DFT results

arsenious sulfide [R-3m] was studied in r²SCAN+rVV10, where its density equals 4.01 g/cm³, its energy above competing phases equals 100 meV/atom and its cohesive energy equals 3.14 eV/atom. Experiment gives As2S3 (monoclinic, P21/c) a density of 3.43 g/cm³. Experiment gives As2S3 (phase not stated) a cohesive energy of 3.32 eV per atom (heats of formation).